Computed values

When the reaction of HF with SiH₂(NH₂)₂ in water to give SiHF(NH₂)₂ and H₂ (in pure water, 1 M undissociated molecules, continuum solvation only) is calculated with DLPNO-CCSD(T)/CBS//B3LYP-D4 plus ωB97M-V/SMD solvation (remark: checked against only a few measurements; the continuum hydrates HF too weakly), the Gibbs free energy of reaction at 25 °C is -130.3 kJ/mol. We ran PBE0-D3(BJ)/SMD//B3LYP-D4 on the reaction of HF with Cd(OH)(SH)(H₂O)₂ in water to give H₂S and CdF(OH)(H₂O)₂ (in pure water, 1 M undissociated molecules, continuum solvation only) (remark: checked against only a few measurements; the continuum hydrates HF too weakly) and found that its Gibbs free energy of reaction at 25 °C is 32.6 kJ/mol. We ran r²SCAN-D4/SMD//B3LYP-D4 on the reaction of H₃PO₄ with Hf(OH)₃(NHHfF₃) in water to give P(O)(OH)₂(OHfF₃) and Hf(OH)₃(NH₂) (in pure water, 1 M undissociated molecules, continuum solvation only) (remark: checked against only a few measurements) and found that its Gibbs free energy of reaction at 25 °C is -63.0 kJ/mol. When the aqueous reaction HF + Al(OH)2(NHAlF2(H2O))(H2O) → Al(OH)2(NH2)(H2O) + AlF3(H2O) (undissociated molecules at 1 mol/L in pure water, no explicit solvent) is calculated with ωB97M-V/C-PCM//B3LYP-D4 (remark: checked against only a few measurements), the Gibbs free energy of reaction at 25 °C is -73.0 kJ/mol. We ran ωB97M-V/SMD//B3LYP-D4 on the aqueous reaction NH2OH + H16Si10 (SMILES [SiH2]1[SiH]2[SiH2][SiH]3[SiH2][SiH]1[SiH2][SiH]([SiH2]2)[SiH2]3) → H19NOSi10 (SMILES NO[SiH]1[SiH2][SiH]2[SiH2][SiH]([SiH3])[SiH2][SiH]([SiH2]1)[SiH2]2) (undissociated molecules at 1 mol/L in pure water, no explicit solvent) (remark: checked against only a few measurements) and found that its Gibbs free energy of reaction at 25 °C is -16.7 kJ/mol and its change in electronic energy on reaction is -53.1 kJ/mol. We ran DLPNO-CCSD(T)/CBS//B3LYP-D4 plus ωB97M-V/SMD solvation on the exchange reaction Si(OH)₃(OIn(OH)₂(H₂O)) + H₃PO₄ → P(O)(OH)₂(OIn(OH)₂(H₂O)) + Si(OH)₄ in aqueous medium (in pure water, 1 M undissociated molecules, continuum solvation only) (remark: checked against only a few measurements) and found that its Gibbs free energy of reaction at 25 °C is -29.9 kJ/mol. We ran PBE0-D3(BJ)/SMD//B3LYP-D4 on the aqueous reaction S(O)2(OH)(OOH) + GeH(SiH3)3 → H2SO4 + Ge(OH)(SiH3)3 (undissociated molecules at 1 mol/L in pure water, no explicit solvent) (remark: checked against only a few measurements) and found that its Gibbs free energy of reaction at 25 °C is -357.9 kJ/mol. We ran LC-ωPBE-D3(BJ)/SMD//B3LYP-D4 on the reaction of HF with Zr(OH)₃(OSiF₃) in water to give SiF₄ and Zr(OH)₄ (in pure water, 1 M undissociated molecules, continuum solvation only) (remark: checked against only a few measurements; the continuum hydrates HF too weakly) and found that its Gibbs free energy of reaction at 25 °C is 18.6 kJ/mol. When the reaction of NH₂OH with SiH(OH)₃ in water to give Si(OH)₃(ONH₂) and H₂ (in pure water, 1 M undissociated molecules, continuum solvation only) is calculated with LC-ωPBE-D3(BJ)/SMD//B3LYP-D4 (remark: checked against only a few measurements), the Gibbs free energy of reaction at 25 °C is -68.9 kJ/mol. When the reaction of S(O)₂(OH)(OOH) with Ge(OH)₂(GeH₃)₂ in water to give H₂SO₄ and Ge(OH)₂(GeH₃)(OGeH₃) (in pure water, 1 M undissociated molecules, continuum solvation only) is calculated with LC-ωPBE-D3(BJ)/SMD//B3LYP-D4 (remark: checked against only a few measurements), the Gibbs free energy of reaction at 25 °C is -402.7 kJ/mol. We ran LC-ωPBE-D3(BJ)/SMD//B3LYP-D4 on the aq. reaction yielding NH₃ + TiF₃(OP(O)(OH)₂) from H₃PO₄ + TiF₃(NH₂) (in pure water, 1 M undissociated molecules, continuum solvation only) (remark: checked against only a few measurements) and found that its Gibbs free energy of reaction at 25 °C is -46.3 kJ/mol. When the reaction of H₂O₂ with Ti(OH)₃(NHTiF₃) in water to give TiF₃(OOH) and Ti(OH)₃(NH₂) (in pure water, 1 M undissociated molecules, continuum solvation only) is calculated with ωB97M-V/C-PCM//B3LYP-D4 (remark: checked against only a few measurements), the Gibbs free energy of reaction at 25 °C is -76.9 kJ/mol. We ran ωB97M-V/SMD//B3LYP-D4 on the aqueous reaction H2O2 + H10O7Si5 (SMILES O[Si]1(O)O[SiH2]O[SiH2]O[SiH2]O[SiH2]O1) → Si(OH)2(OOH)(OSiH2OSiH2OSiH2OSiH2OH) (in pure water, 1 M undissociated molecules, continuum solvation only) (remark: checked against only a few measurements) and found that its Gibbs free energy of reaction at 25 °C is 48.8 kJ/mol and its change in electronic energy on reaction is 3.1 kJ/mol. When the aqueous reaction H2O + H16GeSi9 (SMILES [SiH2]1[SiH]2[SiH2][SiH]3[SiH2][SiH]1[SiH2][GeH]([SiH2]2)[SiH2]3) → H18GeOSi9 (SMILES O[SiH2][SiH]1[SiH2][SiH]2[SiH2][GeH2][SiH2][SiH]([SiH2]1)[SiH2]2) (in pure water, 1 M undissociated molecules, continuum solvation only) is calculated with ωB97M-V/C-PCM//B3LYP-D4 (remark: checked against only a few measurements), the Gibbs free energy of reaction at 25 °C is -13.9 kJ/mol. When the reaction of SiF₃(SiH₂CH₃) with HF in water to give SiH₃(CH₃) and SiF₄ (in pure water, 1 M undissociated molecules, continuum solvation only) is calculated with r²SCAN-D4/SMD//B3LYP-D4 (remark: checked against only a few measurements; the continuum hydrates HF too weakly), the Gibbs free energy of reaction at 25 °C is -131.9 kJ/mol. When the solution-phase reaction SiF₃(Si(GeH₃)(SiH₃)₂) + H₂O₂ → SiF₃(OSi(GeH₃)(SiH₃)₂) + H₂O (solvent: water) (in pure water, 1 M undissociated molecules, continuum solvation only) is calculated with DLPNO-CCSD(T)/CBS//B3LYP-D4 plus ωB97M-V/SMD solvation (remark: checked against only a few measurements), the Gibbs free energy of reaction at 25 °C is -511.3 kJ/mol.